Calculated properties

Calculations on *MoO(C2H5)F3 → *MoO(C2H4)F3 + *H over Mo(110) with r2SCAN+rVV10//rev-vdW-DF2 (remark: the same calculation in rev-vdW-DF2 missed its lab check) yield an activation energy (Ea) relative to the adsorbed reactant state of 0.68 eV.
Calculations on the elementary step chain-C6* → CCCC* + C2* over Rh(111) (chain-C6: a chain of bare carbon atoms) with r2SCAN+rVV10//rev-vdW-DF2 (remark: the same calculation in rev-vdW-DF2 missed its lab check; the slab's lower magnetic state isn't used) yield an activation energy (Ea) relative to the adsorbed reactant state of 1.66 eV.
Calculations on the reaction Hacac* → acac* + H* on Sc/Si-terminated ScSi(010) (axes c < a < b) (Hacac: acetylacetone (enol), acac: acetylacetonate) with rev-vdW-DF2 (remark: this method missed its lab check; the program warned about an electronic state) yield an activation energy (Ea) relative to the adsorbed reactant state of 0.78 eV and an energy of the activated complex relative to the reactant in the gas phase of -1.97 eV.
Calculations on the surface reaction SiH2OC(CH3)(CHC(CH3)(O))_ads → acac_ads + SiH2_ads on Ru(0001) (acac: acetylacetonate) with RPBE//rev-vdW-DF2 yield an activation energy (Ea) relative to the adsorbed reactant state of 0.47 eV.